[HSE06 hybrid DFT] A15 Mo3Sn [Pm-3n], Ta substituting for Sn, 1 in 8: energy of substitution = 0.0 eV
[MACE-MPA-0 (machine-learned potential)] tetragonal SiS2 [I-42d], Ni substituting for Si, 1 in 8: energy of substitution = 3.1 eV
[PET-OMAD-S (machine-learned potential)] Nb₂AlC MAX phase [P6₃/mmc, No. 194], strontium dopant on a niobium site (SrNb), 1 in 16: energy of substitution = 3.4 eV
[MACE-MPA-0 (machine-learned potential)] In4AlSb5 [F222], Si substituting for In (site 2 of 2), 1 in 12: energy of substitution = 1.0 eV
[r2SCAN meta-GGA] Ti5Ta [P-62m], V substituting for Ta, 1 in 6: energy of substitution = 0.2 eV
[MACE-MPA-0+D3(BJ) (machine-learned potential)] triclinic BiBr [P1̄, No. 2], selenium dopant on a bismuth site (SeBi) (site 3 of 4), 1 in 16: energy of substitution = -0.4 eV
[PET-OMat-S (machine-learned potential)] rhombohedral RbLi₂BiCl₆ [R3̄, No. 148], antimony dopant on a bismuth site (SbBi), 1 in 4: energy of substitution = 0.5 eV
[r2SCAN meta-GGA] rhombohedral Ba₂AuO₂Br [R3̄m, No. 166], sulfur dopant on a bromine site (SBr), 1 in 4: energy of substitution = 2.6 eV
[MS-B86bl] Ba2SeTe [Pmmn], Cl substituting for Se, 1 in 8 (remark: doubtful: it includes the strain energy of another functional's geometry): energy of substitution = 0.4 eV
[MACE-MPA-0 (machine-learned potential)] orthorhombic PdSi, copper dopant on a palladium site (CuPd), 1 in 16: energy of substitution = 1.4 eV
[DFT-LDA] trigonal Sn₂GeS₃Se₃ [P3m1, No. 156], antimony dopant on a selenium site (SbSe) (site 2 of 3), 1 in 12: energy of substitution = 1.0 eV
[r2SCAN meta-GGA] monoclinic V₃SnO₈ [P2, No. 3], tantalum dopant on a vanadium site (Ta(V)) (site 2 of 3), 1 in 6: energy of substitution = -1.8 eV
[vdW-DF2] orthorhombic SrCaSn₂O₆ [Pmn2₁, No. 31], chlorine dopant on an oxygen site (ClO) (site 4 of 4), 1 in 24 (remark: doubtful: it includes the strain energy of another functional's geometry): energy of substitution = 3.1 eV
[r2SCAN+rVV10] Heusler MnFe₂Si, palladium dopant on a silicon site (PdSi), 1 in 8 (remark: doubtful: it includes the strain energy of another functional's geometry): energy of substitution = 3.2 eV
[r2SCAN+rVV10+SOC] orthorhombic CuAlSeTe [I2₁2₁2₁, No. 24], sulfur dopant on a selenium site (SSe), 1 in 8: energy of substitution = -0.4 eV
[r2SCAN meta-GGA] zinc-blende CdS [F-43m], Sr substituting for Cd, 1 in 16: energy of substitution = -2.4 eV